1. NaLi2Sb in Fm-3m, at 5 GPa: PBEsol (remark: without LO-TO splitting) top zone-centre optical mode 352 cm^-1